First-principles data

Q: What does r2SCAN give for MnPt15In4 (P4/mmm)?
A: The modulus of the Mn atomic spin moment with SO coupling is 4.06 μB and the spin contribution to the total magnetic moment with SOC is 4.38 μB per formula unit.

Task: estimate the r2SCAN result for Am2 Br1 F4 (R-3m).
Answer: modulus of the Am atomic spin moment with SO coupling 5.72 μB and spin contribution to the total magnetic moment with SOC 12.70 μB per formula unit